First-principles data

Q: What does HSE give for Ge at the Al position (GeAl) in w-AlN (charge 0, spin 1/2, about Cs symmetry, nucleus: Al with 4 N at 1.86 to 1.90 Å, 3.17 Å from the atom with the most spin, mean of 2 alike) (remark: this charge is never the stable one; rough, as it's sensitive to the k-mesh; the isotropic part lacks core polarization)?
A: The a_iso(²⁷Al) is 11.6 MHz and the b(²⁷Al) = (A∥ − A_iso)/2 is 1.29 MHz.

Task: estimate the DD-PBE0 on HSE06 geometries result for a native Al interstitial (Al_i) in corundum (Al2O3) (charge -2, spin 1/2, about C3 symmetry, nucleus: Al with 3 O at 1.89 Å, part of the defect and with the most spin) (remark: the state is in doubt; the isotropic part lacks core polarization).
Answer: a_iso(²⁷Al) 452 MHz and b(²⁷Al) = (A∥ − A_iso)/2 48.7 MHz

Task: estimate the PBEsol on HSE06 geometries result for a native N interstitial complexed with Al at the Ga position (N_i–Al_Ga) in alpha-GaN (charge 0, spin 1/2, about C1 symmetry, nucleus: Al with 5 N at 1.85 to 2.15 Å, part of the defect, 1.85 Å from the atom with the most spin) (remark: the isotropic part lacks core polarization).
Answer: a_iso(²⁷Al) -4.76 MHz and b(²⁷Al) = (A∥ − A_iso)/2 2.28 MHz